Computed values

Calculations on La4Pd3Ag [Pmm2] with HSE06 hybrid DFT yield an average DOS within approximately ±0.4 eV of the Fermi level of 0.685 states/eV per atom. Calculations on a Lu<sub>Y</sub> center in Au<sub>2</sub>RhY [P4/mmm, tetragonal] (1 in 8) with HSE06 hybrid DFT yield an average DOS within approximately ±0.4 eV of the Fermi level of 0.146 states/eV per atom. With r2SCAN meta-GGA, we obtain for a V<sub>La</sub><sup>0</sup> center (12-fold site) in AuLa<sub>5</sub>Pd<sub>2</sub> [I4/mcm, tetragonal] (32-atom cell) an average DOS within approximately ±0.4 eV of the Fermi level of 1.092 states/eV per atom. Calculations on Ca substituting for V in paramontroseite VO2 [Pnma] (1 in 8) with HSE06 hybrid DFT yield an average DOS within approximately ±0.4 eV of the Fermi level of 0.000 states/eV per atom, a M<sub>tot</sub> per cell of 5 μB and a largest on-site spin moment of 1.605 μB.